r²SCAN, initial state alone run on CaNi4O8 (R-3m), element: Ni finished: average Ni 2p3/2 binding energy in the initial-state approximation = 854.28 eV, site-to-site spread (max − min) of Ni 2p3/2 binding energies in the initial-state approximation = 2.61 eV